Relaxed structures from a DFT study of Cr on Si's site at the Si core of the basal 30° Shockley partial in SiC (P63mc)

They can include metastable forms and reference structures, such as a clean host or a free molecule. Learned potentials proposed many of the starting structures, and made any amorphous part.

The defect in the dipole's cell (C448CrSi447, charge -2, net moment 3.9 μB), relaxed in r2SCAN:
896
Lattice="19.1785 -20.1684 -0.681 18.2296 20.1684 0.7312 0 0 12.3107" pbc="T T T"
Si 11.868 0.265 0.044
Si 20.82 -2.199 0.133
C 15.396 -0.33 0.086
C 17.267 -17.956 0.191
Si 20.832 -17.334 0.193
C 20.888 -15.442 0.249
C 20.897 -5.353 0.241
Si 19.107 -4.729 0.229
C 19.053 -2.834 0.158
C 24.432 -2.8 0.186
Si 15.492 -2.219 0.193
Si 26.217 -2.142 0.198
C 15.552 -15.433 0.289
Si 19.113 -14.812 0.261
C 19.143 -12.913 0.295
C 24.504 -12.928 0.316
Si 15.586 -12.29 0.329
Si 20.927 -12.292 0.294
C 15.594 -10.402 0.327
C 20.933 -10.398 0.303
Si 17.37 -9.773 0.303
Si 22.714 -9.764 0.323
C 17.362 -7.879 0.284
C 22.706 -7.862 0.316
Si 15.583 -7.261 0.299
Si 20.919 -7.245 0.283
C 15.563 -5.375 0.271
Si 13.782 -4.756 0.311
Si 24.474 -4.697 0.276
C 13.743 -2.863 0.275
Si 10.249 -2.317 0.335
C 13.808 -12.9 0.369
C 10.257 -10.389 0.429
C 26.288 -10.405 0.383
Si 12.038 -9.775 0.377
Si 28.071 -9.769 0.448
C 12.033 -7.891 0.357
Si 10.253 -7.285 0.417
Si 26.283 -7.216 0.39
C 10.249 -5.413 0.42
C 26.276 -5.311 0.357
C 28.066 -7.859 0.473
Si 8.478 -4.784 0.494
Si 29.888 -4.682 0.536
C 8.486 -2.907 0.532
C 31.667 -5.348 0.591
C 29.918 -2.776 0.585
Si 4.995 -2.22 0.646
Si 8.664 0.249 0.588
C 3.218 -2.846 0.661
Si 31.745 -2.163 0.679
C 5.073 -0.328 0.744
C 31.917 -0.311 0.829
Si 3.322 0.314 0.772
Si 35.409 0.321 0.835
Cr 29.979 0.296 0.9
C 3.425 2.202 0.87
Si 7.048 2.786 0.933
C 8.848 2.115 0.985
Si 33.731 2.84 0.964
C 7.091 4.684 0.995
Si 5.302 5.336 0.964
Si 7.112 7.859 1.041
C 30.202 2.328 1.06
Si 28.494 2.979 1.149
Si 10.697 5.295 1.121
Si 32.015 5.372 1.077
C 10.691 7.21 1.124
C 28.48 4.843 1.169
Si 26.71 5.425 1.244
C 26.705 7.304 1.234
Si 12.473 7.852 1.205
Si 28.489 7.903 1.175
C 12.465 9.752 1.213
Si 24.927 10.399 1.228
C 24.928 12.281 1.222
Si 12.468 12.928 1.243
C 24.994 2.257 1.317
C 12.498 4.683 1.256
C 23.181 4.755 1.323
Si 16.078 5.348 1.326
Si 21.406 5.372 1.342
C 16.053 7.244 1.282
C 21.384 7.265 1.309
Si 17.828 7.876 1.303
Si 23.155 7.896 1.285
C 17.818 9.764 1.29
C 23.149 9.777 1.265
Si 14.247 10.391 1.259
Si 19.596 10.399 1.29
C 14.251 12.291 1.278
C 19.602 12.292 1.297
Si 17.825 12.917 1.305
Si 23.157 12.909 1.268
C 17.85 14.805 1.335
C 23.173 14.791 1.298
Si 16.076 15.443 1.334
Si 21.408 15.432 1.333
Si 25.071 0.358 1.442
C 14.341 2.189 1.419
C 19.706 2.216 1.427
Si 12.523 2.785 1.35
Si 17.919 2.836 1.425
Si 23.225 2.866 1.372
C 17.866 4.725 1.357
C 16.127 17.335 1.394
Si 17.915 17.967 1.412
C 23.34 -0.297 1.525
Si 19.809 0.32 1.534
C 17.999 19.86 1.491
C 18.06 -0.322 1.574
Si 14.453 0.298 1.599
C 19.93 -17.959 1.718
Si 18.163 -17.331 1.737
C 16.395 -2.846 1.732
C 21.729 -2.823 1.695
Si 18.152 -2.21 1.686
Si 23.503 -2.18 1.689
C 12.664 -0.352 1.692
C 18.216 -15.438 1.795
Si 16.445 -14.808 1.827
Si 21.792 -14.818 1.798
C 21.821 -12.917 1.832
Si 18.253 -12.292 1.838
C 18.261 -10.401 1.841
Si 20.039 -9.769 1.839
C 14.695 -7.879 1.847
C 20.031 -7.872 1.824
Si 18.249 -7.253 1.816
C 18.226 -5.364 1.78
C 23.581 -5.335 1.818
Si 16.442 -4.739 1.792
Si 21.783 -4.718 1.774
C 27.197 -2.733 1.812
Si 12.829 -2.234 1.806
C 16.473 -12.911 1.859
Si 12.927 -12.276 1.919
Si 23.607 -12.296 1.853
C 12.928 -10.395 1.909
C 23.61 -10.398 1.868
Si 14.703 -9.772 1.869
Si 25.394 -9.762 1.913
C 25.386 -7.852 1.918
Si 12.913 -7.266 1.883
Si 23.598 -7.231 1.859
C 12.894 -5.379 1.867
Si 11.113 -4.758 1.942
Si 27.189 -4.657 1.899
C 11.068 -2.832 1.949
Si 9.365 -9.775 1.976
C 9.362 -7.898 1.962
Si 7.589 -7.276 2.021
Si 28.965 -7.221 2.028
C 7.597 -5.401 2.043
C 28.974 -5.319 2.045
Si 5.837 -4.75 2.102
Si 7.663 -2.258 2.114
Si 32.577 -4.717 2.154
C 5.875 -2.857 2.159
C 32.626 -2.828 2.221
Si 2.344 -2.207 2.211
Si 29.041 -2.156 2.163
C 7.826 -0.368 2.191
Si 34.421 -2.191 2.26
C 2.419 -0.314 2.288
Si 0.663 0.32 2.311
Si 6.023 0.289 2.272
C 34.517 -0.3 2.367
Si 32.728 0.331 2.379
Si 27.66 0.547 2.388
C 6.125 2.174 2.44
Si 4.342 2.82 2.426
C 32.842 2.224 2.501
C 4.395 4.713 2.487
C 29.19 -0.353 2.637
Si 9.78 2.727 2.614
Si 31.086 2.868 2.571
C 9.792 4.645 2.624
C 31.132 4.77 2.633
Si 8 5.309 2.559
C 8.01 7.221 2.586
C 27.611 2.371 2.707
Si 29.374 5.419 2.698
C 29.377 7.301 2.708
Si 9.793 7.848 2.652
C 9.788 9.753 2.677
Si 11.569 10.393 2.742
Si 25.852 2.919 2.827
C 25.825 4.795 2.801
Si 13.395 5.328 2.797
Si 24.056 5.397 2.846
C 13.376 7.229 2.759
C 18.721 7.254 2.849
C 24.042 7.283 2.822
Si 15.154 7.865 2.809
Si 20.494 7.884 2.845
Si 25.818 7.904 2.779
C 15.144 9.757 2.804
C 20.486 9.77 2.828
C 25.815 9.779 2.76
Si 16.925 10.395 2.826
Si 22.262 10.402 2.809
C 11.569 12.298 2.768
C 16.931 12.29 2.838
C 22.267 12.29 2.809
Si 15.15 12.918 2.826
Si 20.494 12.916 2.836
C 11.608 2.135 2.891
C 22.356 2.23 2.931
Si 15.239 2.823 2.947
C 15.192 4.712 2.865
C 20.527 4.736 2.893
Si 18.747 5.36 2.889
C 15.176 14.807 2.857
C 20.515 14.801 2.866
Si 18.746 15.438 2.883
C 18.793 17.33 2.94
C 26.042 -0.241 2.975
Si 22.448 0.335 3.047
C 17.038 2.205 2.973
Si 20.578 2.847 2.952
C 15.405 -0.334 3.13
C 20.7 -0.311 3.093
Si 17.151 0.31 3.088
C 19.05 -2.834 3.239
Si 20.816 -2.199 3.213
C 17.27 -17.955 3.269
Si 20.834 -17.335 3.268
C 20.889 -15.442 3.327
Si 19.113 -14.812 3.339
C 15.563 -5.376 3.346
C 20.896 -5.354 3.32
Si 19.105 -4.729 3.308
C 13.744 -2.867 3.332
C 24.447 -2.786 3.261
Si 15.493 -2.222 3.258
Si 26.239 -2.113 3.275
Si 11.792 0.255 3.293
C 15.555 -15.431 3.367
C 13.811 -12.894 3.45
C 19.143 -12.913 3.372
C 24.502 -12.925 3.394
Si 15.588 -12.288 3.406
Si 20.927 -12.292 3.371
C 15.595 -10.401 3.402
C 20.933 -10.398 3.381
Si 17.371 -9.772 3.38
Si 22.714 -9.765 3.401
C 12.033 -7.891 3.434
C 17.363 -7.878 3.36
C 22.705 -7.863 3.393
Si 15.583 -7.262 3.376
Si 20.919 -7.245 3.361
C 26.281 -5.302 3.432
Si 13.783 -4.758 3.384
Si 24.481 -4.688 3.353
C 10.256 -10.387 3.507
C 26.288 -10.405 3.46
Si 12.038 -9.775 3.454
Si 28.071 -9.769 3.525
C 28.066 -7.858 3.549
Si 10.253 -7.287 3.485
Si 26.285 -7.212 3.466
C 10.248 -5.416 3.491
Si 8.475 -4.79 3.582
Si 29.898 -4.705 3.623
C 8.474 -2.917 3.643
Si 10.228 -2.315 3.596
C 31.674 -5.359 3.67
C 3.219 -2.845 3.732
C 29.946 -2.823 3.694
Si 4.997 -2.22 3.715
Si 31.748 -2.183 3.767
C 5.082 -0.327 3.787
Si 3.326 0.313 3.829
Si 8.592 0.264 3.836
C 31.861 -0.295 3.936
Si 35.42 0.323 3.908
C 3.428 2.201 3.944
Si 30.103 0.355 4.032
Si 7.034 2.802 4.019
Si 33.736 2.844 4.036
Si 5.299 5.34 4.042
C 8.812 2.139 4.081
C 30.206 2.246 4.124
C 7.083 4.695 4.074
Si 7.112 7.859 4.119
C 10.218 -0.506 4.157
Si 28.478 2.924 4.231
C 28.486 4.805 4.248
Si 10.698 5.296 4.195
Si 32.022 5.382 4.154
C 10.692 7.21 4.2
C 12.504 4.688 4.327
Si 26.715 5.413 4.321
C 26.71 7.296 4.311
Si 12.473 7.852 4.282
Si 28.489 7.906 4.253
C 12.465 9.751 4.29
C 23.15 9.777 4.343
Si 14.249 10.389 4.336
Si 24.927 10.4 4.305
C 24.928 12.282 4.299
Si 12.472 12.922 4.321
Si 23.157 12.909 4.343
C 24.997 2.263 4.393
Si 12.536 2.795 4.421
Si 23.226 2.865 4.448
C 17.865 4.724 4.436
C 23.181 4.754 4.401
Si 16.076 5.347 4.404
Si 21.406 5.372 4.42
C 16.053 7.244 4.36
C 21.384 7.265 4.387
Si 17.828 7.875 4.381
Si 23.155 7.896 4.362
C 17.818 9.764 4.368
Si 19.596 10.399 4.368
C 14.254 12.287 4.355
C 19.602 12.291 4.375
Si 17.826 12.916 4.382
C 17.851 14.804 4.413
C 23.173 14.792 4.371
Si 16.078 15.441 4.41
Si 21.408 15.432 4.408
Si 25.118 0.371 4.496
C 14.357 2.191 4.491
C 19.704 2.215 4.506
Si 17.916 2.834 4.504
C 16.131 17.333 4.47
Si 17.918 17.966 4.489
C 23.364 -0.288 4.587
Si 19.799 0.319 4.615
C 18.005 19.859 4.571
C 12.848 -0.368 4.749
C 18.043 -0.32 4.655
Si 14.537 0.297 4.661
C 19.934 -17.96 4.795
Si 18.166 -17.331 4.815
C 16.384 -2.843 4.811
C 21.734 -2.82 4.77
Si 18.144 -2.209 4.764
Si 23.508 -2.173 4.761
C 18.218 -15.439 4.873
Si 16.447 -14.808 4.905
Si 21.789 -14.813 4.876
C 16.474 -12.911 4.937
C 21.82 -12.914 4.909
Si 18.254 -12.292 4.916
Si 23.607 -12.296 4.931
C 18.26 -10.401 4.919
C 23.611 -10.397 4.946
Si 14.708 -9.777 4.946
Si 20.039 -9.769 4.917
C 14.706 -7.892 4.925
C 20.029 -7.872 4.901
Si 18.246 -7.253 4.894
Si 23.598 -7.231 4.934
C 12.928 -5.418 4.944
C 18.222 -5.364 4.858
C 23.582 -5.336 4.891
Si 16.437 -4.738 4.871
Si 21.785 -4.716 4.85
C 27.2 -2.729 4.891
Si 12.874 -2.261 4.88
Si 12.927 -12.274 4.996
C 12.929 -10.393 4.987
Si 25.394 -9.761 4.989
C 9.364 -7.89 5.04
C 25.387 -7.85 4.994
Si 12.93 -7.286 4.961
Si 11.154 -4.837 5.017
Si 27.191 -4.655 4.976
C 11.168 -3.008 5.018
Si 9.366 -9.771 5.054
Si 7.587 -7.278 5.1
Si 28.964 -7.227 5.107
C 7.589 -5.405 5.123
C 28.972 -5.329 5.124
Si 5.827 -4.755 5.181
Si 32.582 -4.723 5.23
C 5.843 -2.87 5.239
Si 7.6 -2.25 5.196
Si 29.033 -2.135 5.213
C 32.64 -2.832 5.297
Si 2.352 -2.207 5.289
Si 34.433 -2.199 5.337
C 7.614 -0.359 5.291
C 2.439 -0.314 5.365
C 34.533 -0.306 5.436
Si 0.674 0.319 5.388
Si 5.927 0.304 5.363
C 29.175 -0.258 5.549
Si 32.778 0.33 5.463
C 6.101 2.188 5.521
Si 4.332 2.831 5.506
C 32.851 2.222 5.575
Si 31.099 2.866 5.645
C 4.389 4.72 5.565
Si 8.002 5.309 5.635
Si 9.799 2.741 5.683
C 9.798 4.652 5.701
C 31.131 4.758 5.698
C 8.01 7.221 5.664
Si 9.793 7.847 5.73
C 27.592 2.372 5.783
Si 29.375 5.418 5.767
C 13.375 7.227 5.838
C 29.379 7.298 5.781
C 9.788 9.752 5.754
C 25.816 9.779 5.837
Si 11.569 10.391 5.82
C 11.569 12.296 5.845
C 10.244 -0.515 5.896
Si 25.842 2.926 5.903
C 15.19 4.712 5.946
C 25.823 4.798 5.88
Si 13.393 5.325 5.878
Si 24.054 5.398 5.924
C 18.722 7.254 5.927
C 24.043 7.284 5.899
Si 15.154 7.864 5.887
Si 20.495 7.884 5.923
Si 25.82 7.903 5.855
C 15.144 9.756 5.882
C 20.486 9.77 5.906
Si 16.925 10.394 5.904
Si 22.263 10.402 5.886
C 16.932 12.289 5.916
C 22.268 12.291 5.887
Si 15.152 12.915 5.904
Si 20.494 12.916 5.914
C 15.179 14.804 5.935
C 20.517 14.801 5.944
C 25.952 -0.286 6.044
C 11.638 2.153 5.951
C 22.36 2.23 6.008
Si 15.236 2.822 6.028
Si 20.581 2.846 6.029
C 20.529 4.735 5.971
Si 18.748 5.36 5.966
Si 18.748 15.438 5.961
C 18.797 17.33 6.018
Si 22.463 0.335 6.115
C 17.036 2.206 6.055
C 15.397 -0.33 6.242
C 20.71 -0.311 6.166
Si 11.868 0.265 6.199
Si 17.147 0.311 6.186
Si 27.6 0.551 6.153
C 17.271 -17.957 6.346
Si 20.833 -17.334 6.349
C 19.052 -2.834 6.314
C 24.432 -2.801 6.338
Si 15.492 -2.219 6.348
Si 20.819 -2.199 6.288
Si 26.214 -2.137 6.348
C 15.554 -15.433 6.444
C 20.889 -15.442 6.405
Si 19.114 -14.812 6.417
C 19.144 -12.913 6.45
Si 20.927 -12.292 6.45
C 17.362 -7.879 6.44
Si 20.919 -7.245 6.438
C 15.563 -5.375 6.427
C 20.896 -5.354 6.396
Si 19.106 -4.729 6.384
Si 24.475 -4.696 6.43
C 13.743 -2.863 6.431
C 13.808 -12.901 6.525
C 24.504 -12.928 6.472
Si 15.587 -12.29 6.485
C 15.594 -10.402 6.482
C 20.933 -10.398 6.459
C 26.288 -10.406 6.537
Si 12.037 -9.774 6.533
Si 17.37 -9.773 6.459
Si 22.714 -9.764 6.478
C 12.033 -7.891 6.512
C 22.705 -7.862 6.47
Si 15.583 -7.261 6.454
Si 26.285 -7.212 6.543
C 26.28 -5.302 6.508
Si 13.782 -4.756 6.467
Si 10.249 -2.317 6.49
C 10.257 -10.39 6.584
Si 28.07 -9.77 6.603
C 28.065 -7.861 6.627
Si 10.252 -7.285 6.572
C 10.249 -5.413 6.576
Si 8.478 -4.784 6.649
C 31.673 -5.356 6.746
Si 29.895 -4.7 6.69
C 8.486 -2.906 6.688
C 29.943 -2.809 6.745
Si 8.664 0.249 6.743
C 3.219 -2.846 6.816
Si 4.996 -2.22 6.802
Si 31.756 -2.191 6.837
C 5.074 -0.328 6.899
Si 3.324 0.314 6.927
C 31.895 -0.299 6.986
Si 35.421 0.322 6.989
C 3.425 2.202 7.025
Si 30.159 0.345 7.057
C 8.848 2.115 7.14
Si 7.048 2.786 7.089
Si 33.739 2.843 7.118
Si 5.302 5.335 7.12
C 30.21 2.247 7.186
C 7.091 4.684 7.15
Si 32.019 5.373 7.232
Si 7.112 7.858 7.197
Si 28.486 2.966 7.303
C 28.493 4.826 7.323
Si 10.697 5.295 7.276
C 10.691 7.21 7.279
Si 28.491 7.902 7.331
C 12.498 4.683 7.412
Si 26.715 5.417 7.399
C 16.053 7.244 7.438
C 26.71 7.297 7.389
Si 12.473 7.852 7.36
Si 23.156 7.895 7.44
C 12.465 9.751 7.368
C 17.818 9.764 7.446
C 23.149 9.776 7.421
Si 14.248 10.389 7.414
Si 19.596 10.399 7.446
Si 24.927 10.398 7.383
C 14.253 12.288 7.433
C 24.928 12.28 7.377
Si 12.471 12.922 7.399
Si 23.157 12.909 7.423
C 25 2.25 7.474
Si 12.523 2.785 7.505
Si 23.228 2.862 7.528
C 17.866 4.725 7.513
C 23.184 4.752 7.479
Si 16.078 5.348 7.481
Si 21.407 5.371 7.498
C 21.385 7.264 7.465
Si 17.829 7.875 7.458
C 19.603 12.291 7.452
Si 17.826 12.916 7.46
C 17.852 14.803 7.491
C 23.173 14.791 7.453
Si 16.079 15.439 7.489
Si 21.408 15.431 7.489
Si 25.086 0.349 7.596
C 14.341 2.189 7.574
C 19.707 2.215 7.583
Si 17.919 2.836 7.581
C 16.133 17.332 7.55
Si 17.92 17.965 7.568
C 18.005 19.859 7.646
C 18.062 -0.322 7.73
C 23.348 -0.298 7.682
Si 19.811 0.32 7.691
C 21.73 -2.823 7.849
Si 18.152 -2.21 7.841
Si 23.504 -2.182 7.843
C 12.664 -0.352 7.848
Si 14.453 0.298 7.754
C 19.932 -17.959 7.873
Si 18.165 -17.33 7.894
C 18.226 -5.364 7.935
Si 16.442 -4.739 7.948
Si 21.783 -4.718 7.929
C 16.395 -2.846 7.887
C 18.217 -15.439 7.95
Si 16.447 -14.808 7.984
Si 21.792 -14.818 7.953
C 16.474 -12.912 8.014
C 21.821 -12.917 7.987
Si 18.254 -12.292 7.993
Si 23.607 -12.296 8.008
C 18.261 -10.401 7.996
C 23.61 -10.398 8.023
Si 14.703 -9.772 8.024
Si 20.039 -9.769 7.994
C 14.695 -7.88 8.002
C 20.031 -7.872 7.979
Si 12.913 -7.266 8.039
Si 18.248 -7.253 7.971
Si 23.598 -7.232 8.013
C 12.894 -5.379 8.022
C 23.58 -5.337 7.971
C 27.207 -2.725 7.965
Si 12.829 -2.234 7.962
Si 12.927 -12.276 8.074
C 12.928 -10.396 8.064
Si 9.365 -9.775 8.131
Si 25.394 -9.763 8.066
C 9.362 -7.898 8.117
C 25.386 -7.853 8.07
Si 11.113 -4.758 8.098
Si 27.192 -4.657 8.053
C 11.068 -2.832 8.104
Si 7.589 -7.276 8.176
Si 28.964 -7.227 8.183
C 7.597 -5.401 8.198
C 28.973 -5.327 8.196
Si 5.837 -4.75 8.258
Si 32.579 -4.722 8.31
C 5.875 -2.857 8.315
Si 7.663 -2.258 8.269
Si 29.062 -2.155 8.28
C 7.826 -0.368 8.347
C 32.633 -2.829 8.376
Si 2.345 -2.207 8.367
Si 34.43 -2.199 8.417
C 2.421 -0.314 8.444
Si 6.023 0.289 8.428
C 34.527 -0.307 8.515
Si 0.667 0.32 8.467
Si 27.654 0.539 8.515
C 29.298 -0.296 8.565
Si 32.765 0.327 8.556
C 6.125 2.174 8.596
Si 4.342 2.82 8.582
C 4.395 4.713 8.642
C 32.848 2.219 8.653
Si 31.094 2.858 8.733
Si 8 5.308 8.714
C 8.01 7.22 8.741
Si 9.78 2.727 8.77
C 9.792 4.645 8.78
C 31.129 4.752 8.776
Si 9.793 7.848 8.808
C 9.787 9.752 8.832
C 27.624 2.364 8.866
Si 29.374 5.414 8.855
C 13.376 7.229 8.915
C 29.379 7.296 8.862
Si 25.821 7.901 8.934
C 25.815 9.777 8.914
Si 11.569 10.391 8.897
C 11.569 12.296 8.922
C 11.607 2.135 9.047
Si 25.86 2.913 8.983
C 15.192 4.712 9.021
C 20.528 4.735 9.049
C 25.83 4.789 8.956
Si 13.395 5.328 8.953
Si 18.747 5.36 9.044
Si 24.059 5.394 9.002
C 18.722 7.254 9.004
C 24.044 7.281 8.977
Si 15.155 7.865 8.964
Si 20.495 7.883 9.001
C 15.144 9.757 8.959
C 20.486 9.769 8.983
Si 16.925 10.394 8.982
Si 22.262 10.402 8.964
C 16.931 12.289 8.994
C 22.267 12.29 8.964
Si 15.151 12.916 8.982
Si 20.494 12.915 8.992
C 15.178 14.805 9.013
C 20.515 14.8 9.022
Si 18.746 15.437 9.039
C 17.038 2.205 9.128
C 22.358 2.229 9.087
Si 15.239 2.823 9.102
Si 20.58 2.846 9.107
C 18.794 17.329 9.097
C 20.705 -0.311 9.249
C 26.06 -0.254 9.151
Si 17.151 0.31 9.243
Si 22.456 0.334 9.204
C 15.405 -0.334 9.286
C 17.27 -17.955 9.423
Si 20.834 -17.335 9.424
C 19.052 -2.834 9.395
C 24.444 -2.792 9.412
Si 15.493 -2.222 9.413
Si 20.818 -2.199 9.368
Si 26.237 -2.127 9.434
Si 11.792 0.255 9.448
C 15.555 -15.433 9.521
C 20.889 -15.442 9.482
Si 19.113 -14.812 9.495
C 19.143 -12.914 9.528
C 24.501 -12.925 9.549
Si 20.927 -12.292 9.527
C 20.933 -10.399 9.536
Si 17.37 -9.773 9.536
C 17.363 -7.879 9.516
C 22.705 -7.864 9.548
Si 15.583 -7.262 9.531
Si 20.919 -7.245 9.516
C 15.564 -5.376 9.501
C 20.896 -5.354 9.475
Si 13.783 -4.758 9.539
Si 19.106 -4.729 9.463
Si 24.479 -4.693 9.506
C 13.744 -2.867 9.487
C 13.809 -12.9 9.6
Si 15.587 -12.29 9.56
C 15.594 -10.402 9.557
C 26.288 -10.406 9.615
Si 12.038 -9.775 9.609
Si 22.714 -9.765 9.556
C 12.033 -7.892 9.589
Si 10.252 -7.287 9.64
Si 26.284 -7.216 9.618
C 10.248 -5.416 9.646
C 26.278 -5.311 9.581
C 10.257 -10.389 9.662
Si 28.071 -9.77 9.681
C 28.066 -7.859 9.704
Si 8.475 -4.79 9.738
C 31.671 -5.358 9.824
Si 29.891 -4.706 9.768
C 8.474 -2.917 9.798
C 29.933 -2.825 9.823
Si 10.228 -2.315 9.751
C 3.219 -2.845 9.889
Si 4.997 -2.22 9.871
Si 31.743 -2.187 9.923
C 5.082 -0.327 9.942
Si 3.326 0.313 9.985
Si 8.592 0.264 9.992
C 31.863 -0.299 10.075
Si 30.097 0.338 10.138
Si 35.423 0.322 10.068
C 3.428 2.201 10.1
C 8.812 2.139 10.236
Si 7.034 2.802 10.174
Si 33.735 2.843 10.201
C 7.083 4.695 10.23
Si 5.299 5.34 10.198
C 10.218 -0.506 10.312
C 30.206 2.234 10.269
Si 32.019 5.372 10.31
Si 7.112 7.858 10.274
Si 28.484 2.922 10.391
C 28.489 4.803 10.405
Si 10.698 5.296 10.351
C 10.692 7.21 10.356
Si 12.473 7.852 10.437
Si 28.49 7.904 10.409
C 12.465 9.751 10.446
C 25.001 2.261 10.548
C 12.504 4.688 10.483
Si 26.718 5.411 10.478
C 16.053 7.244 10.516
C 21.384 7.264 10.542
C 26.71 7.295 10.467
Si 17.828 7.875 10.536
Si 23.155 7.895 10.517
C 17.818 9.764 10.523
C 23.15 9.776 10.498
Si 14.248 10.389 10.492
Si 19.596 10.399 10.524
Si 24.927 10.4 10.46
C 14.253 12.288 10.511
C 19.602 12.291 10.53
C 24.928 12.282 10.454
Si 12.471 12.922 10.476
Si 17.826 12.916 10.538
Si 23.158 12.909 10.498
C 23.173 14.792 10.526
C 14.357 2.191 10.646
Si 12.536 2.795 10.576
Si 23.229 2.864 10.603
C 17.865 4.724 10.591
C 23.183 4.753 10.555
Si 16.076 5.347 10.559
Si 21.407 5.371 10.575
C 17.851 14.803 10.569
Si 16.078 15.44 10.568
Si 21.408 15.432 10.564
C 16.131 17.332 10.628
Si 17.919 17.966 10.646
C 23.374 -0.29 10.748
Si 25.131 0.368 10.664
C 19.704 2.215 10.661
Si 17.916 2.834 10.659
C 18.006 19.859 10.724
C 18.043 -0.32 10.81
Si 14.537 0.297 10.816
Si 19.8 0.319 10.769
C 21.735 -2.82 10.925
Si 18.145 -2.209 10.919
Si 23.511 -2.176 10.917
C 12.848 -0.368 10.904
C 19.933 -17.96 10.951
Si 18.163 -17.332 10.973
C 18.216 -15.439 11.028
Si 21.789 -14.814 11.032
Si 18.247 -7.253 11.049
C 18.223 -5.364 11.013
C 23.582 -5.336 11.047
Si 16.437 -4.738 11.026
Si 21.786 -4.716 11.006
C 16.384 -2.843 10.966
C 27.169 -2.766 11.042
Si 12.874 -2.261 11.036
Si 16.444 -14.809 11.061
C 16.473 -12.911 11.092
C 21.819 -12.914 11.065
Si 18.253 -12.292 11.071
Si 23.607 -12.296 11.086
C 12.929 -10.395 11.141
C 18.26 -10.401 11.074
C 23.61 -10.398 11.102
Si 14.708 -9.778 11.102
Si 20.039 -9.769 11.072
Si 25.394 -9.762 11.145
C 14.706 -7.893 11.08
C 20.03 -7.872 11.057
C 25.387 -7.851 11.149
Si 12.93 -7.287 11.116
Si 23.599 -7.231 11.09
C 12.928 -5.418 11.099
Si 27.177 -4.671 11.131
Si 12.927 -12.276 11.15
Si 9.367 -9.771 11.209
C 9.364 -7.89 11.195
Si 11.154 -4.837 11.172
C 11.168 -3.008 11.174
Si 7.587 -7.278 11.255
Si 28.964 -7.224 11.263
C 7.589 -5.405 11.279
C 28.968 -5.324 11.277
Si 5.827 -4.755 11.336
Si 28.985 -2.158 11.318
Si 32.577 -4.719 11.386
C 5.843 -2.87 11.394
C 32.63 -2.833 11.449
Si 7.6 -2.25 11.351
Si 2.351 -2.207 11.445
C 7.614 -0.359 11.446
C 29.021 -0.33 11.438
Si 34.424 -2.193 11.492
C 2.437 -0.314 11.521
Si 0.671 0.318 11.545
Si 5.927 0.304 11.519
C 34.53 -0.303 11.584
Si 32.755 0.326 11.633
C 6.101 2.188 11.676
C 32.846 2.221 11.729
Si 4.332 2.831 11.661
C 4.389 4.72 11.721
Si 9.799 2.741 11.838
Si 31.084 2.846 11.822
C 31.13 4.757 11.849
Si 8.002 5.309 11.791
C 8.01 7.221 11.819
C 27.593 2.376 11.94
C 9.798 4.653 11.857
Si 29.376 5.417 11.926
C 29.379 7.299 11.936
Si 9.794 7.848 11.886
C 9.788 9.753 11.91
C 25.821 4.799 12.036
Si 13.393 5.325 12.034
C 13.375 7.227 11.993
Si 15.154 7.865 12.043
Si 25.819 7.905 12.01
C 15.144 9.757 12.037
C 25.816 9.781 11.991
Si 11.569 10.392 11.976
Si 22.263 10.403 12.041
C 11.568 12.298 12.001
C 22.268 12.292 12.042
C 10.244 -0.515 12.052
C 11.638 2.153 12.106
Si 25.845 2.927 12.059
C 15.19 4.712 12.102
C 20.529 4.735 12.126
Si 18.748 5.36 12.121
Si 24.054 5.399 12.079
C 18.722 7.254 12.082
C 24.042 7.285 12.054
Si 20.495 7.884 12.078
C 20.486 9.77 12.061
Si 16.925 10.394 12.059
C 16.931 12.289 12.072
Si 15.15 12.917 12.06
Si 20.494 12.916 12.069
C 15.176 14.805 12.09
C 20.517 14.802 12.1
Si 18.747 15.438 12.117
C 25.967 -0.278 12.232
Si 27.635 0.543 12.232
C 17.035 2.206 12.21
C 22.36 2.229 12.162
Si 15.236 2.822 12.183
Si 20.581 2.846 12.184
C 18.796 17.331 12.174
C 20.708 -0.311 12.32
Si 17.147 0.311 12.341
Si 22.461 0.334 12.27
